Simulation summary

Q: What does r2SCAN+rVV10 give for ZrSSe in #186 (on the lattice of SnSSe)?
A: The ⟨d_NN⟩ is 2.610 Å and the avg. NN distance at the Zr site (6 neighbors) is 2.633 Å.

Q: What does DFT (r2SCAN) give for fluorite-type Al₂Pt (+2% uniaxial strain along [111], other dimensions held)?
A: The ⟨d_NN⟩ is 2.567 Å, the smallest first-neighbour distance of platinum is 2.567 Å and the maximum distance from Pt to its first-shell neighbors is 2.588 Å.

Task: estimate the DFT-PBEsol result for Ce₂CN₂O₂ in #164 (on the lattice of Yb2CN2O2).
Answer: ⟨d_NN⟩ 1.779 Å and avg. NN distance at the Ce site (7 neighbors) 2.316 Å

Q: What does DFT (r2SCAN) give for Ni3Ge in Imma (on the lattice of Pt3Ge)?
A: The ⟨d_NN⟩ is 2.511 Å and the mean radius of the first coordination shell around the nickel site is 2.802 Å.

Q: What does DFT-PBEsol give for Ni₄N₃ in #139 (on the lattice of Mn4N3)?
A: The ⟨d_NN⟩ is 1.966 Å and the mean radius of the first coordination shell around the nickel site is 1.985 Å.

Q: What does DFT (r2SCAN) give for ordered In₁.₇₅Ga₀.₂₅AsBi in #6 (on the lattice of In7GaAs4Sb4)?
A: The ⟨d_NN⟩ is 2.660 Å and the avg. NN distance at the Bi site (4 neighbors) is 2.817 Å.

Q: What does DFT (r2SCAN) give for Ti₂Te₃ in #148 (+3% biaxial strain in the (10-10) plane, other dimensions held)?
A: The ⟨d_NN⟩ is 2.788 Å, the smallest first-neighbour distance of titanium is 2.777 Å and the maximum distance from Ti to its first-shell neighbors is 3.127 Å.

Task: estimate the r2SCAN+D3(BJ) result for C₁₄H₁₂N₂O₄ in #2 (at 1.5 GPa).
Answer: ⟨d_NN⟩ 1.134 Å and smallest first-neighbour distance of hydrogen 1.077 Å